Task: estimate the TM result for HfPt2Cu in I4/mmm.
Answer: average DOS within approximately ±0.2 eV of the Fermi level 0.364 states/eV per atom and avg. Fermi velocity vF 5.920 10⁵ m/s

Q: What does WC give for B3N2As in #156?
A: The average DOS within approximately ±0.2 eV of the Fermi level is 0.083 states/eV per atom.

Task: estimate the r2SCAN+rVV10 result for Hf2CrIn intermetallic in #123 (+2.4% uniaxial strain along [100]).
Answer: average DOS within approximately ±0.2 eV of the Fermi level 0.596 states/eV per atom, avg. Fermi velocity vF 3.437 10⁵ m/s, total energy per atom referenced to zero strain 4.870 meV atom⁻¹ and stress along the uniaxial loading direction (positive for tension) 3.318 GPa

Q: What does PBEsol give for FeRh2In intermetallic in #123 (-1.5% uniaxial strain along [100])?
A: The average DOS within approximately ±0.2 eV of the Fermi level is 0.848 states/eV per atom, the avg. Fermi velocity vF is 2.290 10⁵ m/s, the near-EF spin polarization is -70.18 %, the largest local spin magnetic moment μ_spin is 3.232 μ_B, the total energy per atom referenced to zero strain is 0.264 meV atom⁻¹ and the stress along the uniaxial loading direction (positive for tension) is -0.338 GPa.

Task: estimate the HISS+SOC result for SrAuZn in Imma (on the lattice of SrRhZn).
Answer: average DOS within approximately ±0.2 eV of the Fermi level 0.452 states/eV per atom

Task: estimate the PBEsol result for ScZrAu6 intermetallic in #123.
Answer: average DOS within approximately ±0.2 eV of the Fermi level 0.870 states/eV per atom

Task: estimate the WC result for CaNi2LiZn2 in P-3m1.
Answer: average DOS within approximately ±0.2 eV of the Fermi level 0.477 states/eV per atom

Q: What does PBEsol give for B2 AlPd in #221 (remark: doubtful: two programs disagree under PBEsol)?
A: The average DOS within approximately ±0.2 eV of the Fermi level is 0.316 states/eV per atom, the avg. Fermi velocity vF is 9.901 10⁵ m/s, the direction-averaged ωp is 8.099 eV and the bulk resistivity × MFP, directional mean is 8.023 10⁻¹⁶ Ω m².

Q: What does HISS give for tungsten molybdenum carbide (W3MoC4) in #187?
A: The average DOS within approximately ±0.2 eV of the Fermi level is 0.092 states/eV per atom.

Q: What does r2SCAN+D3(BJ) give for LaYGaSi in F-43m?
A: The average DOS within approximately ±0.2 eV of the Fermi level is 0.589 states/eV per atom and the avg. Fermi velocity vF is 4.756 10⁵ m/s.

Task: estimate the N12 result for molybdenum aluminum silicide (MoAlSi) in #153.
Answer: average DOS within approximately ±0.2 eV of the Fermi level 0.544 states/eV per atom

Q: What does HSE06 give for vanadium titanium tin carbide (VTiSn2C4) in #156?
A: The average DOS within approximately ±0.2 eV of the Fermi level is 0.178 states/eV per atom.

Q: What does r2SCAN+SOC give for Pt2Cu intermetallic in #15 (on the lattice of Al2Cu)?
A: The average DOS within approximately ±0.2 eV of the Fermi level is 1.128 states/eV per atom.

Q: What does PBEsol give for hafnium niobium carbide (Hf2NbC3) in #164?
A: The average DOS within approximately ±0.2 eV of the Fermi level is 0.266 states/eV per atom, the G_Hill is 205.4 GPa, the modulus of elasticity (Hill average) is 492.8 GPa, the elastic stiffness coefficient c11 is 539.7 GPa, the elastic stiffness coefficient c12 is 130.8 GPa and the elastic stiffness coefficient c13 is 150.3 GPa.

Q: What does vdW-DF3-opt2 give for Ti2CuAl intermetallic in #38?
A: The average DOS within approximately ±0.2 eV of the Fermi level is 1.230 states/eV per atom and the avg. Fermi velocity vF is 1.895 10⁵ m/s.

Task: estimate the r2SCAN result for Cu2IrAg in P4/mmm.
Answer: average DOS within approximately ±0.2 eV of the Fermi level 0.560 states/eV per atom